DFT results

DFT (r2SCAN) predicts that the (001) facet of orthorhombic MgNb2S4 [Pnnm] (thickness t = 5.0 Å) has a mean nearest-neighbour distance of 2.395 Å, a film thickness (nucleus to nucleus) of 4.291 Å and a minimum interatomic distance of 2.338 Å.
DFT (r2SCAN) gives the (010) facet of monoclinic ordered Ga0.5Al0.5N [Cm] (thickness t = 7.9 Å) a mean nearest-neighbour distance of 1.856 Å, a film thickness (nucleus to nucleus) of 6.370 Å and a minimum interatomic distance of 1.781 Å.
DFT (r2SCAN) gives the (100) facet of tetragonal ScPd5Ag2 [I4/mmm] (thickness t = 8.0 Å) a mean nearest-neighbour distance of 2.735 Å, a film thickness (nucleus to nucleus) of 6.156 Å and a minimum interatomic distance of 2.678 Å.
DFT (PBEsol) predicts that the (100) facet of tetragonal SrMnSb2 [P4/nmm] (thickness t = 6.5 Å) (remark: not the ground state) has a mean nearest-neighbour distance of 2.857 Å, a film thickness (nucleus to nucleus) of 4.837 Å and a minimum interatomic distance of 2.504 Å.
DFT (r2SCAN) predicts that the (010) facet of orthorhombic HgZn2S3 [Fdd2] (thickness t = 17.6 Å) has a mean nearest-neighbour distance of 2.342 Å, a film thickness (nucleus to nucleus) of 16.00 Å and a minimum interatomic distance of 2.245 Å.
hybrid DFT (HSE06) predicts that the (110) facet of tetragonal ordered MgSe0.5Te0.5 [I-42d] (thickness t = 17.5 Å) has a mean nearest-neighbour distance of 2.609 Å, a film thickness (nucleus to nucleus) of 15.82 Å and a minimum interatomic distance of 2.489 Å.
hybrid DFT (HSE06) predicts that the (101) facet of tetragonal Li4IrO4 [I4/m] (thickness t = 9.8 Å) (remark: not the ground state) has a mean nearest-neighbour distance of 1.888 Å, a film thickness (nucleus to nucleus) of 8.197 Å and a minimum interatomic distance of 1.857 Å.
DFT (r2SCAN) predicts that the (11-20) facet of trigonal BaZrPd2Sb2 [P-3m1] (thickness t = 9.1 Å) has a mean nearest-neighbour distance of 2.783 Å, a film thickness (nucleus to nucleus) of 7.335 Å and a minimum interatomic distance of 2.607 Å.
DFT (r2SCAN) gives the (010) facet of monoclinic Ta3MoAs3P [Cm] (thickness t = 5.0 Å) a mean nearest-neighbour distance of 2.488 Å, a film thickness (nucleus to nucleus) of 4.150 Å and a minimum interatomic distance of 2.306 Å.
DFT (r2SCAN) predicts that the (100) facet of orthorhombic HfTi2N2 [Immm] (thickness t = 6.2 Å) has a mean nearest-neighbour distance of 2.055 Å, a film thickness (nucleus to nucleus) of 4.599 Å and a minimum interatomic distance of 2.009 Å.
DFT (r2SCAN) gives the (100) facet of orthorhombic Ba3Al2Ge2 [Immm] (thickness t = 10.8 Å) a mean nearest-neighbour distance of 2.947 Å, a film thickness (nucleus to nucleus) of 9.394 Å and a minimum interatomic distance of 2.442 Å.
DFT (PBEsol) predicts that the (101) facet of tetragonal Ba3Cu2O6 [I4/mmm] (thickness t = 3.8 Å) has a mean nearest-neighbour distance of 2.080 Å, a film thickness (nucleus to nucleus) of 2.624 Å and a minimum interatomic distance of 1.878 Å.
DFT (r2SCAN) gives the (110) facet of tetragonal Mg2Rh3In [P4/mmm] (thickness t = 4.4 Å) a mean nearest-neighbour distance of 2.654 Å, a film thickness (nucleus to nucleus) of 2.716 Å and a minimum interatomic distance of 2.605 Å.
DFT (PBEsol) gives the (11-20) facet of trigonal TaAlN2 [P3m1] (thickness t = 9.3 Å) a mean nearest-neighbour distance of 1.892 Å, a film thickness (nucleus to nucleus) of 7.949 Å and a minimum interatomic distance of 1.819 Å.
DFT (r2SCAN) gives the (010) facet of orthorhombic VCr [Cmmm] (thickness t = 8.3 Å) a mean nearest-neighbour distance of 2.446 Å, a film thickness (nucleus to nucleus) of 6.303 Å and a minimum interatomic distance of 2.424 Å.
DFT (r2SCAN) gives the (010) facet of orthorhombic LaYPd2In4 [Amm2] (thickness t = 6.8 Å) a mean nearest-neighbour distance of 2.808 Å, a film thickness (nucleus to nucleus) of 4.833 Å and a minimum interatomic distance of 2.715 Å.
DFT (r2SCAN) gives the (10-10) surface of NiPbF6 [R-3] (6.0 Å film) a mean nearest-neighbour distance of 1.967 Å, a film thickness (nucleus to nucleus) of 7.566 Å and a minimum interatomic distance of 1.874 Å.
DFT (r2SCAN) predicts that the (010) surface of Sc6GeS5 [C2/m] (5.5 Å film) has a mean nearest-neighbour distance of 2.555 Å, a film thickness (nucleus to nucleus) of 3.801 Å and a minimum interatomic distance of 2.459 Å.
DFT (r2SCAN) predicts that the (100) surface of Cu2GeSeTe2 [Imm2] (8.5 Å film) has a mean nearest-neighbour distance of 2.427 Å, a film thickness (nucleus to nucleus) of 6.594 Å and a minimum interatomic distance of 2.341 Å.
hybrid DFT (HSE06) predicts that the (001) facet of orthorhombic MnBiSe2Br [Pnma] (thickness t = 12.7 Å) (remark: not the ground state) has a mean nearest-neighbour distance of 2.652 Å, a film thickness (nucleus to nucleus) of 11.39 Å and a minimum interatomic distance of 2.587 Å.
hybrid DFT (HSE06) gives the (010) facet of monoclinic MgCd2STe2 [Cm] (thickness t = 4.4 Å) a mean nearest-neighbour distance of 2.533 Å, a film thickness (nucleus to nucleus) of 3.080 Å and a minimum interatomic distance of 2.379 Å.
DFT (r2SCAN) gives the (10-11) facet of hexagonal Ag3Te [P63/mmc] (thickness t = 10.6 Å) a mean nearest-neighbour distance of 2.808 Å, a film thickness (nucleus to nucleus) of 8.918 Å and a minimum interatomic distance of 2.781 Å.
hybrid DFT (HSE06) gives the (010) surface of SrSn2Se3 [Pmc21] (11.0 Å film) a mean nearest-neighbour distance of 2.760 Å, a film thickness (nucleus to nucleus) of 10.07 Å and a minimum interatomic distance of 2.621 Å.
DFT (PBEsol) gives a slab cut parallel to the (110) plane of MgRuGa (approximately 14 Å thick, with Sn on the outermost Ga sites) a mean nearest-neighbour distance of 2.584 Å, a distance between the outermost atomic planes of 11.86 Å and a dNN between a substituted site and the rest of the film of 2.665 Å.